When a neutral C atom on Si's site in clean Si(001)-2×1, strained by +3.0% in its plane (2.51 nm² supercell) is calculated with r2SCAN+rVV10 (remark: a bare dimer is flat rather than buckled in some state; on this stretched face a flat dimer may be lower), the Hirshfeld charge of the C atom (in the sixth atomic layer) is -0.25 e and the Hirshfeld charge of the C atom (in the ninth atomic layer) is -0.25 e.